Simulation summary

amorphous Si0.79Al0.21O1.9 by r²SCAN+rVV10 (remark: a learned potential made the glass) => electronic dielectric constant 2.21, static dielectric constant 4.27